DFT results

Compound & Space group & Case & Method & Remark & Surface energy [J/m²] \\
\hline
LiBC5 & Amm2 & (010) surface, 11.5 Å film & RPBE & doubtful: it includes the strain energy of another functional's geometry & 2.99 \\
orthorhombic InAlSc$_4$N$_6$ & #65 & (010) surface, d$_{slab}$ = 13.4 Å & RPBE & doubtful: it includes the strain energy of another functional's geometry & 0.74 \\
tetragonal Fe$_2$B & - & (101) surface, d$_{slab}$ = 6.4 Å & DFT-PBE & doubtful: it includes the strain energy of another functional's geometry & 2.62 \\
orthorhombic TlYGe & #63 & (010) surface, d$_{slab}$ = 20.7 Å & DFT-PBE & - & 0.85 \\